Calculations on SrCo3Ga2 in P6/mmm with PBEsol yield a polycrystalline shear wave velocity of 2.898 km/s and an elastic-constant Debye temperature TD of 388.8 K.
With PBEsol, we obtain for BiScS3 in P21/m a polycrystalline shear wave velocity of 1.916 km/s and an elastic-constant Debye temperature TD of 218.3 K.
Calculations on InGaAl3N5 in Imm2 with PBEsol yield a polycrystalline shear wave velocity of 4.455 km/s and an elastic-constant Debye temperature TD of 653.7 K.
With PBEsol, we obtain for Cs2TeCl2Br4 in I4/mmm a polycrystalline shear wave velocity of 1.216 km/s and an elastic-constant Debye temperature TD of 123.7 K.